| Formula | Symmetry | Case | Theory | Remark | Result |
|---|---|---|---|---|---|
| initially bare Pd(111), after adsorbing 3.8 Cl per nm² | - | 0.79 nm² cell | rev-vdW-DF2//r2SCAN+rVV10 | its electronic state is in doubt; r2SCAN+rVV10 missed its lab check on level shifts; r2SCAN+rVV10's magnetism here may be an artefact | work function 5.66 eV; change in work function from the unmodified surface 0.16 eV |
| an adlayer of Al(CH3) on Al-terminated Ni2Al3(10-11) | - | 1.21 nm² cell | rev-vdW-DF2 | - | work function (0.8 per nm²) 4.08 eV; mean Bader charge per adsorbate (0.8 per nm²) 0.35 e; work function (4.1 per nm²) 4.36 eV; work function (5.8 per nm²) 4.41 eV; work function (8.3 per nm²) 4.47 eV; mean Bader charge per adsorbate (8.3 per nm²) -0.11 e |
| ruthenium (10-10) surface, bare before adsorption, with 26.2 × 10¹⁴ H atoms/cm² adsorbed | - | surface unit cell of 0.92 nm² | r2SCAN+rVV10 | r2SCAN+rVV10's magnetism here may be an artefact; this method missed its lab check on level shifts | work function 4.95 eV; change in work function from the unmodified surface 0.08 eV |
| Rh | Fm-3m | free-standing 3.08 nm thick (111) film, 14 atomic layers, with 8 O atoms/nm² adsorbed in an ordered layer on the top face | PBEsol on rescaled r2SCAN geometries | this method missed its lab check on elements' work functions | work function (mean of the top and bottom faces) 5.67 eV |
| bare Mo(211) surface | - | surface unit cell of 0.97 nm² | RPBE//r2SCAN+rVV10 | r2SCAN+rVV10's magnetism here may be an artefact | work function 3.93 eV |
| iridium monosilicide (IrSi) | Pnma, No. 62 | free-standing 0.83 nm thick (101) film, 12-atomic-layer slab, Ir-terminated on both sides, unrelaxed spacing of 0.21 Å to the subsurface Si layer | DFT (r2SCAN) | this method missed its lab check on elements' work functions; magnetic here, unlike the bulk, perhaps spuriously | work function 4.59 eV |
| I-covered ZrN(100) at a coverage of 1.2 I atoms/nm², starting from the clean surface | - | surface unit cell of 0.84 nm² | r2SCAN+rVV10 | - | work function 3.80 eV; change in work function from the unmodified surface 1.52 eV |
| Al3Zr | I4/mmm | free-standing 0.48 nm diameter [110] nanowire, D023 structure, 6 atoms per repeat, as Al4Zr2 | RPBE on rescaled r2SCAN geometries | this method missed its lab check on elements' work functions | work function 3.83 eV |
| vanadium disilicide (VSi2) | P6_222, No. 180 | free-standing 0.97 nm diameter [2-1-10] nanowire, modeled as a periodic V9Si18 cell of 27 atoms | DFT (r2SCAN) | this method missed its lab check on elements' work functions; partly reconstructed from the ideal cut; magnetic here, unlike the bulk, perhaps spuriously | work function 4.47 eV |
| CoSi2(111) with Si–Co–Si trilayer termination and 8.2 S atoms nm⁻² adsorbed on the initially clean surface | - | surface unit cell of 1.10 nm² | rev-vdW-DF2//r2SCAN+rVV10 | a rebuilt layer, which a real surface needn't reach | work function 5.30 eV; change in work function from the unmodified surface 0.00 eV |
| nickel (Ni) | Fm-3m, No. 225 | free-standing 1.21 nm thick (100) film, 7-layer slab | r2SCAN on rescaled PBEsol geometries | this method missed its lab check on elements' work functions | work function 4.96 eV |
| initially bare Ag(111), after adsorbing 10.4 F per nm² | - | 0.86 nm² cell | RPBE//r2SCAN+rVV10 | a rebuilt layer, which a real surface needn't reach; r2SCAN+rVV10 missed its lab check on level shifts | work function 5.98 eV; change in work function from the unmodified surface 1.72 eV |
| trimolybdenum silicide (Mo3Si) | Pm-3n, No. 223 | free-standing 0.78 nm diameter [100] nanowire, modeled as a periodic Mo12Si4 cell of 16 atoms | PBEsol on rescaled r2SCAN geometries | this method missed its lab check on elements' work functions | work function 4.42 eV |
| molybdenum phosphide (MoP) | P-6m2, No. 187 | free-standing 1.13 nm thick (11-20) film, 7 atomic planes, ordered array of 5.6 F adatoms per nm² on the upper surface | DFT (r2SCAN) | this method missed its lab check on elements' work functions; magnetic here, unlike the bulk, perhaps spuriously | work function (mean of the top and bottom faces) 5.33 eV |
| diplatinum silicide (Pt2Si) | I4/mmm, No. 139 | free-standing 0.77 nm diameter [001] nanowire, modeled as a periodic Pt12Si6 cell of 18 atoms | RPBE on rescaled r2SCAN geometries | this method missed its lab check on elements' work functions; run without spin, though it may be magnetic | work function 4.74 eV |
| copper (100) surface, bare before adsorption, with 7.9 × 10¹⁴ F atoms/cm² adsorbed | - | surface unit cell of 1.01 nm² | rev-vdW-DF2//r2SCAN+rVV10 | r2SCAN+rVV10 missed its lab check on level shifts | work function 6.88 eV; change in work function from the unmodified surface 2.12 eV |
| initially bare HfN(100), after adsorbing 2.5 F per nm² | - | 0.81 nm² cell | RPBE//r2SCAN+rVV10 | - | work function 3.54 eV; change in work function from the unmodified surface 1.32 eV |